With PBEsol, we obtain for In2Ga3AlN6 in Cm, no. 8 a shortest distance from Ga to its first shell of neighbours of 1.930 Å and a longest distance from Ga to its first shell of neighbours of 2.014 Å.
Calculations on RbKH2 in P4/mmm with r²SCAN yield a volume of 25.0 Å³ per atom.